According to GGA-PBEsol, RbKMn2Cl6 in Cmmm has a magnetic moment of 1.00 μB per atom.
According to r²SCAN, Sc2MnRh3 (100) in Cmmm (6.5 Å film) has a magnetic moment of 0.78 μB per atom.
According to r2SCAN+D3(BJ)-ATM, a nanosheet of HfZrVS6 in Cm (2 layers) has a magnetic moment of 0.11 μB per atom.
At the r²SCAN level, K2VBr6 in C2/m shows a magnetic moment of 0.11 μB per atom.
According to DFT-LDA, LaTiMnB2 in F222 has a magnetic moment of 0.18 μB per atom.
According to GGA-PBEsol, FeGeOS in P212121 has a magnetic moment of 0.32 μB per atom.
According to BEEF-vdW, a sheet of Mg2CoBr6 in P-31m (2 layers) has a magnetic moment of 0.33 μB per atom.
According to optPBE-vdW, Ti2MoFe (110) in P4/mmm (6.4 Å film) has a magnetic moment of 0.17 μB per atom.
According to GGA-PBEsol, CoCu2 (110) in P2/m (8.5 Å film) has a magnetic moment of 0.54 μB per atom.
At the GGA-PBEsol level, Co5Al (10-10) in P-62m (14.9 Å film) shows a magnetic moment of 1.17 μB per atom.
According to r2SCAN+D4, a nanosheet of CuS2C2O6F6 in P-1 (1 layer) has a magnetic moment of 0.06 μB per atom.
According to GGA-PBEsol, Co5Pd3 (11-20) in R3m (6.5 Å film) has a magnetic moment of 1.26 μB per atom.
At the r²SCAN level, NiFe2Se4 (001) in C2/m (5.2 Å film) (remark: doubtful) shows a magnetic moment of 0.49 μB per atom.
According to OFR2, U3Ru2RhSn3 in P-6 has a magnetic moment of 0.56 μB per atom.
According to DFT-LDA, the (010) surface of SrVO3 in P21/m (7.9 Å film) has a magnetic moment of 0.20 μB per atom.
According to GGA-PBEsol, a (110) film of MnFe2Ge (about 8 Å thick, with Co for the outermost Fe) has a magnetic moment of 1.45 μB per atom.